DFT results

## BaAu2P4 (I4/mmm)
vdW-DF-cx results
remark: without LO-TO splitting
top optical phonon: 454 cm-1

## Ba₂Ca₂P₂O (I4/mmm)
DFT (PBEsol) results
computed band gap: 0.4 eV

## Pb3SnS2Se2 (Cmmm)
DFT (r2SCAN) results
energy of formation: -0.6 eV/atom

## YGeBi (Cmcm)
r2SCAN-L results
density of states within about 0.2 eV of the Fermi level: 0.350 states/eV per atom